Computed values

* o-hafnium oxide (Pca2$_1$, #29), indium dopant on a hafnium site, charge 0, spin 1/2, about C1 symmetry, nucleus: Hf with 7 O at 2.09 to 2.24 Å, 3.54 Å from the atom with the most spin: HSE06 (remark: a lower, rearranged state exists; the electron may be partly the host's own; the isotropic part lacks core polarization) isotropic hyperfine coupling constant of ¹⁷⁷Hf -12.0 MHz, ¹⁷⁷Hf anisotropic hyperfine parameter b (A∥ = a + 2b) -0.38 MHz